- ScNi3PtAu [R3m]: DFT (PBEsol) (remark: doubtful: the cell and its end members may not have kept one structure) enthalpy of mixing ΔH_mix from the F-43m end members ScNi4Au and ScPt4Au -41.99 meV atom⁻¹